{"compound": "clean Ru(0001)", "system": "reaction Hf(NEtMe)4 → C12H31HfN4* + H* (by C-H scission; Hf(NEtMe)4 = tetrakis(ethylmethylamido)hafnium) at a full inhibitor layer of butanal (bound by butanal → C4H7O* + ½ H2; 3.8 per nm²), 1.57 nm² slab cell, gas phase at 10 Pa", "method": "transition-state theory on r²SCAN+rVV10", "remark": "not checked against measurements; an unconfirmed saddle; assumes that the H is carried off; the inhibitors move aside, over an unknown barrier; with estimated vibrations", "lg(r_net / s⁻¹) per site, competing pathways excluded, T = 150 °C": -10.4, "lg(r_net / s⁻¹) per site, competing pathways excluded, T = 250 °C": -9.7, "lg(r_net / s⁻¹) per site, competing pathways excluded, T = 350 °C": -9.2}